First-principles data

DFT-r2SCAN predicts that an O atom (bonded to 2 In and 1 Ga; 3.72 Å from the defect) at an O vacancy (charge 0; the missing O was bonded to 2 In and 1 Zn; nearest metals In at 1.8 Å, In at 1.8 Å, Zn at 2.9 Å, Zn at 3.4 Å and Ga at 3.6 Å) in amorphous InGaZnO4 (remark: not checked against measurements; a learned potential made the glass; with the core hole its sign may differ) has an O 1s XPS binding energy shift (initial-state approximation) referenced to the mean of all O sites in the defect-free film of -0.32 eV and a change in the atom's initial-state O 1s binding energy on introducing the defect of -0.32 eV. DFT-r2SCAN gives an O atom (bonded to 3 Ga; 3.62 Å from the defect) at an O vacancy holding one H (charge -1; as H on metal; the missing O was bonded to 3 Ga; nearest metals Ga at 1.1 Å, Ga at 1.6 Å, Ga at 2.5 Å, Ga at 3.1 Å and Ga at 3.4 Å) in amorphous Ga2O3 (remark: not checked against measurements; a learned potential made the glass; metals trap two of the electrons, and in HSE06 such forms are almost never as stable as charge +1; without the cell's charged background, about 0.2 eV higher per unit of positive charge; with the core hole its sign may differ) an O 1s XPS binding energy shift (initial-state approximation) referenced to the mean of all O sites in the defect-free film of 0.33 eV and a change in the atom's initial-state O 1s binding energy on introducing the defect of 0.04 eV. DFT-r2SCAN gives an O atom (bonded to 3 In; to 4 In without the defect; 3.52 Å from the defect) at interstitial H (charge +1; as a hydroxyl; nearest metals In at 2.7 Å, In at 2.8 Å, In at 2.8 Å, Ga at 3.0 Å and In at 3.2 Å) in amorphous In-Ga oxide (In:Ga = 3:1) (remark: not checked against measurements; a learned potential made the glass; includes a lasting rearrangement of the glass; without the cell's charged background, about 0.2 eV higher per unit of positive charge; with the core hole its sign may differ) an O 1s XPS binding energy shift (initial-state approximation) referenced to the mean of all O sites in the defect-free film of -0.54 eV and a change in the atom's initial-state O 1s binding energy on introducing the defect of 0.12 eV. DFT-r2SCAN predicts that an O atom (bonded to 4 Zn; 3.28 Å from the defect) at interstitial H (charge +1; as a hydroxyl; nearest metals Zn at 2.5 Å, Zn at 2.5 Å, In at 2.7 Å, Ga at 2.9 Å and Zn at 3.0 Å) in non-crystalline In–Ga–Zn oxide with [In]:[Ga]:[Zn] = 1:3:6 (remark: not checked against measurements; a learned potential made the glass; the structure isn't a minimum in HSE06; without the cell's charged background, about 0.2 eV higher per unit of positive charge; with the core hole its sign may differ) has an O 1s XPS binding energy shift (initial-state approximation) referenced to the mean of all O sites in the defect-free film of 0.18 eV and a change in the atom's initial-state O 1s binding energy on introducing the defect of 0.43 eV. DFT-r2SCAN gives an O atom (bonded to 3 In and 1 Zn; 3.88 Å from the defect) at interstitial H (charge +1; as a hydroxyl; nearest metals Ga at 2.4 Å, Zn at 2.6 Å, In at 2.6 Å, Ga at 3.1 Å and Ga at 3.5 Å) in non-crystalline In–Ga–Zn oxide with [In]:[Ga]:[Zn] = 1:1:4 (remark: not checked against measurements; a learned potential made the glass; without the cell's charged background, about 0.2 eV higher per unit of positive charge; with the core hole its sign may differ) an O 1s XPS binding energy shift (initial-state approximation) referenced to the mean of all O sites in the defect-free film of -0.12 eV and a change in the atom's initial-state O 1s binding energy on introducing the defect of 0.18 eV. DFT-r2SCAN gives an O atom (bonded to 2 Ga and 1 Zn; 3.31 Å from the defect) at interstitial H (charge -1; as H on metal; nearest metals Ga at 1.6 Å, Ga at 2.5 Å, Zn at 2.8 Å, Zn at 2.9 Å and Zn at 3.4 Å) in amorphous In-Ga-Zn oxide (In:Ga:Zn = 1:3:2) (remark: not checked against measurements; a learned potential made the glass; usually not the lowest form at this charge; includes a lasting rearrangement of the glass; without the cell's charged background, about 0.2 eV higher per unit of positive charge; with the core hole its sign may differ) an O 1s XPS binding energy shift (initial-state approximation) referenced to the mean of all O sites in the defect-free film of -0.61 eV and a change in the atom's initial-state O 1s binding energy on introducing the defect of -0.09 eV. DFT-r2SCAN gives an O atom (bonded to 2 In, 1 Ga and 1 Zn; 3.26 Å from the defect) at interstitial H (charge -1; as H on metal; nearest metals Zn at 1.5 Å, Ga at 2.1 Å, In at 2.6 Å, In at 3.2 Å and Ga at 3.5 Å) in non-crystalline In–Ga–Zn oxide with [In]:[Ga]:[Zn] = 2:1:1 (remark: not checked against measurements; a learned potential made the glass; usually not the lowest form at this charge; without the cell's charged background, about 0.2 eV higher per unit of positive charge; with the core hole its sign may differ) an O 1s XPS binding energy shift (initial-state approximation) referenced to the mean of all O sites in the defect-free film of 0.30 eV and a change in the atom's initial-state O 1s binding energy on introducing the defect of 0.01 eV. DFT-r2SCAN predicts that an O atom (bonded to 2 In and 1 Ga; 2.42 Å from the defect) at interstitial H (charge -1; as H on metal; nearest metals In at 1.8 Å, Zn at 1.9 Å, Ga at 2.7 Å, In at 2.9 Å and In at 3.3 Å) in non-crystalline In–Ga–Zn oxide with [In]:[Ga]:[Zn] = 3:1:1 (remark: not checked against measurements; a learned potential made the glass; usually not the lowest form at this charge; without the cell's charged background, about 0.2 eV higher per unit of positive charge; with the core hole its sign may differ) has an O 1s XPS binding energy shift (initial-state approximation) referenced to the mean of all O sites in the defect-free film of -0.01 eV and a change in the atom's initial-state O 1s binding energy on introducing the defect of 0.02 eV. DFT-r2SCAN gives an O atom (bonded to 2 In and 1 Ga; 2.47 Å from the defect) at an O vacancy holding one H (charge +1; as H on metal; the missing O was bonded to 1 In and 2 Ga; nearest metals Ga at 2.1 Å, Ga at 2.5 Å, In at 3.1 Å, Ga at 3.2 Å and Ga at 3.6 Å) in amorphous In-Ga mixed oxide with a molar In-to-Ga ratio of 2:1 (remark: not checked against measurements; a learned potential made the glass; without the cell's charged background, about 0.2 eV higher per unit of positive charge; with the core hole its sign may differ) an O 1s XPS binding energy shift (initial-state approximation) referenced to the mean of all O sites in the defect-free film of -0.12 eV and a change in the atom's initial-state O 1s binding energy on introducing the defect of 0.19 eV. DFT-r2SCAN gives an O atom (bonded to 1 Ga and 2 Zn; 3.10 Å from the defect) at an O vacancy (charge 0; the missing O was bonded to 1 Ga and 2 Zn; nearest metals Ga at 1.6 Å, Zn at 1.7 Å, Zn at 2.4 Å, Zn at 2.8 Å and Zn at 2.8 Å) in amorphous Ga-Zn mixed oxide with a molar Ga-to-Zn ratio of 1:5 (remark: not checked against measurements; a learned potential made the glass; with the core hole its sign may differ) an O 1s XPS binding energy shift (initial-state approximation) referenced to the mean of all O sites in the defect-free film of -0.29 eV and a change in the atom's initial-state O 1s binding energy on introducing the defect of 0.23 eV. DFT-r2SCAN predicts that an O atom (bonded to 1 In and 3 Zn; 3.20 Å from the defect) at an O vacancy (charge +2; the missing O was bonded to 1 In, 1 Ga and 1 Zn; nearest metals Zn at 2.4 Å, Ga at 2.7 Å, In at 2.8 Å, Zn at 3.2 Å and Zn at 3.3 Å) in non-crystalline In–Ga–Zn oxide with [In]:[Ga]:[Zn] = 5:1:6 (remark: not checked against measurements; a learned potential made the glass; without the cell's charged background, about 0.2 eV higher per unit of positive charge; with the core hole its sign may differ) has an O 1s XPS binding energy shift (initial-state approximation) referenced to the mean of all O sites in the defect-free film of 0.15 eV and a change in the atom's initial-state O 1s binding energy on introducing the defect of -0.08 eV. DFT-r2SCAN predicts that an O atom (bonded to 2 In and 2 Zn; 3.38 Å from the defect) at interstitial H (charge -1; as H on metal; nearest metals In at 1.8 Å, In at 2.1 Å, Zn at 2.5 Å, Ga at 2.5 Å and Zn at 3.2 Å) in non-crystalline In–Ga–Zn oxide with [In]:[Ga]:[Zn] = 4:2:3 (remark: not checked against measurements; a learned potential made the glass; usually not the lowest form at this charge; without the cell's charged background, about 0.2 eV higher per unit of positive charge; with the core hole its sign may differ) has an O 1s XPS binding energy shift (initial-state approximation) referenced to the mean of all O sites in the defect-free film of 0.12 eV and a change in the atom's initial-state O 1s binding energy on introducing the defect of -0.05 eV.